crystal & symmetry & system & functional & result \\
\hline
orthorhombic YPd$_2$Cu$_6$Au$_4$ & Immm, No. 71 & (001) facet & BEEF-vdW, on RPBE's structures & BEEF-vdW oxygen adsorption energy E$_{ads}$ 0.08 eV; adsorption energy ΔE$_{ads}$ of CO calculated with the BEEF-vdW functional -1.00 eV; difference in adsorption energies (O minus CO) at the BEEF-vdW level 1.08 eV \\
trigonal Ba$_7$Ca$_{16}$ZnP$_{16}$ & P3m1, No. 156 & - & LAK & volumetric mass density 2.88 g/cm3; ΔE vs. competing phases 62 meV atom⁻¹ \\
rhombohedral As$_2$Te$_2$Se & R$\bar{3}$m, No. 166 & - & r2SCAN+D4 & net spin moment 0.00 μ_B/atom \\
rhombohedral AgAuAl$_2$O$_4$ & R$\bar{3}$m, No. 166 & - & r²SCAN & computed bandgap 0.73 eV \\
orthorhombic ordered In$_{0.25}$Al$_{0.75}$P & Pmc2$_1$, No. 26 & - & r²SCAN & volumetric mass density 3.06 g/cm3; cohesive energy of the solid 3.98 eV atom⁻¹ \\
tetragonal Be$_7$C$_2$N$_2$ & P$\bar{4}$m2, No. 115 & neutral vacancy on the N sublattice, N-rich & r²SCAN & formation energy E$_f$ 5.53 eV \\
trigonal Ti$_4$Sb$_7$Se$_{17}$ & P3, No. 143 & - & r2SCAN+D4 & mean atomic volume 26.4 Å^3/atom \\
monoclinic LiAlSnSiN$_4$ & P2$_1$/c, No. 14 & - & r²SCAN & net spin moment 0.00 μ_B/atom \\